First-principles data

transition-state theory on PBE0-D3(BJ) on r2SCAN+rVV10 geometries predicts that one H2O molecule in SiO2 with an amorphous structure (remark: the same calculation in r2SCAN+rVV10 missed its lab check on average over such films; a learned potential made the glass; may hold only below about 10^5 Pa; uncertain by an order of magnitude or more; a real film may be far more permeable; in some cells what the saddle joins is unconfirmed, or the barrier is only a lower bound for its path, or the gas only turns or shifts at the saddle, or one of the path's saddles is unconfirmed, so the barrier may be too low, or the top is approximate, as no saddle converged, or a lower path may be missing) has a log10 permeability in mol/(m s Pa) at 25 °C (dilute-gas limit, median of 5 cells) of -20.3.
transition-state theory on rev-vdW-DF2 on r2SCAN+rVV10 geometries gives one HCl molecule in carbon-doped oxide (SiCOH) with two CH3 for every three Si (amorphous Si27C18O45H54 model) (remark: not checked against measurements; the glass is a bond-switching model; may hold only below about 10^5 Pa; uncertain by an order of magnitude or more; a real film may be far more permeable; in some cells one of the path's saddles is unconfirmed, so the barrier may be too low, or a lower path may be missing, or the top is approximate, as no saddle converged, or what the saddle joins is unconfirmed) a log10 permeability in mol/(m s Pa) at 25 °C (dilute-gas limit, median of 5 cells) of -17.8.